Fe5Al3 in Cmmm; r2SCAN; log moment slope with log volume 0.84; hydrostatic bulk modulus 121 GPa
ZrMn2Al5 in I4/mmm; r2SCAN; log moment slope with log volume 1.56; hydrostatic bulk modulus 99.7 GPa